First-principles data

- gaseous Fe(C2Me2)(CO)3, name: (2-butyne)tricarbonyliron: ωB97M-V//ωB97X-D3(BJ) weight of Fe-centered 3d orbitals in the relaxed anion's excess-electron orbital 63 %, weight of C-centered 2p orbitals in the relaxed anion's excess-electron orbital 18 %, weight of C-centered 2s orbitals in the relaxed anion's excess-electron orbital 10 %, fraction of the relaxed anion's excess-electron orbital outside the occupied free-atom shells 5 %, RMS radius of the excess-electron orbital in the relaxed anion 1.5 Å